In4Cl3Br in P4/mmm, at 1.5 GPa; DFT-PBEsol; hole effective mass (harmonic mean over directions): 0.137 m₀
Cl<sub>3</sub>SbSr<sub>3</sub> in Pm-3m, cubic; RPBE+D3; hole effective mass (harmonic mean over directions): 0.335 m₀
ordered Hf<sub>0.5</sub>Zr<sub>0.5</sub>SiO<sub>4</sub> in Pm, monoclinic, using the HfZrTi<sub>2</sub>O<sub>8</sub> cell parameters; DFT-r2SCAN (remark: doubtful); hole effective mass (harmonic mean over directions): 4.690 m₀
ordered In<sub>0.4</sub>Ga<sub>0.6</sub>P in R3m, rhombohedral; DFT-PBEsol; hole effective mass (harmonic mean over directions): 0.208 m₀
B<sub>2</sub>Ga<sub>3</sub>N<sub>5</sub> in I-4m2, tetragonal, +4.5% [001]/[110] shear strain; DFT (LDA); hole effective mass (harmonic mean over directions): 0.518 m₀
BaO<sub>6</sub>PbTi<sub>2</sub> in Pmm2, orthorhombic, -1.5% (100) biaxial strain; DFT-PBE (remark: doubtful); hole effective mass (harmonic mean over directions): 1.471 m₀
ordered InSe<sub>0.5</sub>S<sub>0.5</sub> in Pmn2<sub>1</sub>, orthorhombic, (001) plane strained biaxially by +1.6%, remaining dimensions unchanged; PBE+D3; hole effective mass (harmonic mean over directions): 0.621 m₀
Al4P2AsSb in Pmm2; GLLB-SC (remark: doubtful); hole effective mass (harmonic mean over directions): 0.393 m₀
AuCl<sub>3</sub>Li<sub>2</sub> in P-3m1, trigonal; DFT-PBE; hole effective mass (harmonic mean over directions): 1.216 m₀
BiSbSeTe<sub>2</sub>, nanosheet, uniaxial ε = -3% along the shortest lattice translation; DFT-PBEsol; hole effective mass (harmonic mean over directions): 0.342 m₀; strain energy: 5.651 meV atom⁻¹; σ<sub>2D</sub> (uniaxial, tensile positive): -1.996 N/m
ordered MoS<sub>0.5</sub>Se<sub>1.5</sub> in P3m1, trigonal, +2% (0001) biaxial strain; rSCAN; hole effective mass (harmonic mean over directions): 0.778 m₀
AlO<sub>6</sub>Pb<sub>2</sub>Ta in Pmm2, orthorhombic; mBJ; hole effective mass (harmonic mean over directions): 0.604 m₀
MgSiO3 in Cm, at 2.5 GPa; DFT-r2SCAN (remark: doubtful); hole effective mass (harmonic mean over directions): 1.676 m₀
CsPbBr2Cl in P4/mmm, +1.6% biaxial strain in the (100) plane; WC; hole effective mass (harmonic mean over directions): 0.164 m₀; strain energy: 3.776 meV atom⁻¹; average in-plane stress (tensile positive): 0.918 GPa
Al<sub>3</sub>AsSb<sub>2</sub> in P3m1, trigonal, -1% (10-10) biaxial strain; revTPSS; hole effective mass (harmonic mean over directions): 0.213 m₀; strain energy: 2.027 meV atom⁻¹; average in-plane stress (tensile positive): -1.179 GPa
ordered Sc<sub>0.4</sub>In<sub>0.2</sub>Al<sub>0.4</sub>N in C2/m, monoclinic, -1% (010) biaxial strain; DFT-PBEsol; hole effective mass (harmonic mean over directions): 0.579 m₀; strain energy: 3.394 meV atom⁻¹; average in-plane stress (tensile positive): -5.020 GPa